Formula, Case, Method, Remark, In 3d core-level shift (CLS) from the mean In binding energy in the pristine film [eV]
amorphous In-Ga oxide (In:Ga = 2:1), "In atom (with a share of the trapped electrons; neighbours O at 2.06, 2.08, 2.29, 2.29 and 2.55 Å; nearest metal In at 2.83 Å; 2.67 Å from the defect) at interstitial H (charge -1; as a hydroxyl; nearest metals Ga at 2.5 Å, In at 2.6 Å, In at 2.7 Å, Ga at 2.8 Å and In at 3.5 Å)", LAK ΔSCF on r2SCAN geometries, "not checked against measurements; a learned potential made the glass; it may ionize in a larger cell; metals trap two of the electrons, and in HSE06 such forms are almost never as stable as charge +1; without the cell's charged background, about 0.2 eV higher per unit of positive charge", -0.42